Simulation summary

According to PET-OMat-S (machine-learned potential), a neutral Cs vacancy (next to 1 Br, 6 Cs and 3 P) in Cs4PBr (space group R-3m) (24-atom cell, from the pure elements) has an energy of formation of 0.78 eV.